LiRh6Ga (Cmmm, #65) by DFT-PBE => theoretical density 10.46 g/cm3, energy relative to competing phases 50 meV per atom, atomization energy per atom 5.03 eV per atom, electronic density of states at the Fermi level N(EF) 0.67 per eV per atom
Li4Co3Cr2O10 (R-3m, #166) by DFT-r2SCAN => theoretical density 4.76 g/cm3, energy relative to competing phases 39 meV per atom, atomization energy per atom 4.87 eV per atom, electronic density of states at the Fermi level N(EF) 0.17 per eV per atom
Nb4O5 (Cmmm, #65) by DFT-PBE => theoretical density 6.67 g/cm3, energy relative to competing phases 10 meV per atom, atomization energy per atom 7.02 eV per atom, electronic density of states at the Fermi level N(EF) 0.25 per eV per atom
brownmillerite-type Sr2MnGaO5 by r2SCAN+U => theoretical density 5.25 g/cm3
TiPtAl (P63/mmc, #194) by DFT-r2SCAN => theoretical density 9.75 g/cm3, energy relative to competing phases 9 meV per atom, atomization energy per atom 5.64 eV per atom, electronic density of states at the Fermi level N(EF) 0.51 per eV per atom
Nb2CO (R-3m, #166) by DFT-PBE => theoretical density 7.66 g/cm3, energy relative to competing phases 172 meV per atom, atomization energy per atom 7.39 eV per atom, electronic density of states at the Fermi level N(EF) 0.29 per eV per atom
LiTiVO4 (Imma, #74) by r2SCAN+U => theoretical density 3.85 g/cm3, energy relative to competing phases -3 meV per atom
Li4Ru7As6 (Im-3m, #229) by DFT-PBE => theoretical density 7.65 g/cm3, energy relative to competing phases 170 meV per atom, atomization energy per atom 4.47 eV per atom, electronic density of states at the Fermi level N(EF) 0.58 per eV per atom